Q: What does DFT-HSE06 give for gold cadmium tin sulfide (Au$_2$CdSnS$_4$) (space group I$\bar{4}$2m)?
A: The theoretical energy gap is 0.3 eV.

Task: estimate the optB88-vdW result for intermetallic Mg$_5$Pd (space group P$\bar{6}$2m) (remark: without LO-TO splitting).
Answer: maximum zone-center phonon frequency (no LO-TO splitting) 310 1/cm

Task: estimate the HISS result for tantalum niobium silicide (TaNb$_2$Si$_2$) (space group P4/mbm).
Answer: atomic volume 15 A^3/atom

Task: estimate the DFT-HSE06 result for manganese iron silicide (MnFeSi$_4$) (space group P4/mmm).
Answer: theoretical energy gap 0.0 eV

Q: What does PET-OMAD-S+D3(BJ) (machine-learned potential) give for yttrium scandium indium nitride (YSc$_2$In$_2$N$_5$) (space group R$\bar{3}$m)?
A: The C$_{44}$ is 91.98 GPa, the Poisson's ratio from the Hill-averaged bulk and shear moduli is 0.261, the longitudinal sound velocity v$_l$ (polycrystalline) is 7.109 km s⁻¹, the transverse wave speed c$_T$ in a polycrystalline solid is 4.044 km s⁻¹ and the elastic Debye temperature θ$_D$ is 584.1 K.

Q: What does DFT-HSE06 give for ordered RbMg$_{0.5}$Cd$_{0.5}$F$_3$ (space group Fm$\bar{3}$m) (+1.5% biaxial strain in the (001) plane)?
A: The theoretical direct gap E$_g$,dir is 7.256 eV.

Task: estimate the r2SCAN+rVV10 result for CoNiCuAl3 (space group Amm2).
Answer: density of states within about 0.2 eV of the Fermi energy 0.463 states/eV per atom

Q: What does DFT-HSE06 give for ordered CdGeAs$_{0.5}$PSb$_{0.5}$ (space group C2) (remark: doubtful: it includes the strain energy of another functional's geometry)?
A: The formation energy per atom is -0.1 eV/atom.

Q: What does DSH give for Cs2MgCdAs2 (space group P-4m2)?
A: The theoretical energy gap is 1.6 eV.

Q: What does PET-OMAD-S (machine-learned potential) give for KLaTe2 (space group R-3m)?
A: The bulk modulus is 25 GPa.

Q: What does DFT (LDA) give for scandium hafnium carbide (Sc$_2$HfC$_2$) (space group Immm)?
A: The density of states within about 0.4 eV of the Fermi energy is 0.460 states/eV per atom.

Q: What does DFT-PBEsol give for Al3NPAs (space group P3m1) (-1% uniaxial strain along [1-100]) (remark: without LO-TO splitting)?
A: The maximum zone-center phonon frequency (no LO-TO splitting) is 680 1/cm.

Q: What does EAM (force field) give for intermetallic Mo$_2$W$_7$ (space group P$\bar{3}$m1) (remark: without LO-TO splitting)?
A: The maximum zone-center phonon frequency (no LO-TO splitting) is 242 1/cm.

Task: estimate the SCAN result for antiperovskite Ti$_3$AlC.
Answer: density of states within about 0.4 eV of the Fermi energy 0.638 states/eV per atom

Task: estimate the r2SCAN+D4 result for LaLuCu$_2$O$_2$Se$_2$ (space group P4mm).
Answer: formation energy per atom -2.2 eV/atom

Task: estimate the PET-OMat-S (machine-learned potential) result for InBSb2 (space group P-4m2) (+1% uniaxial strain along [100]) (remark: without LO-TO splitting).
Answer: maximum zone-center phonon frequency (no LO-TO splitting) 480 1/cm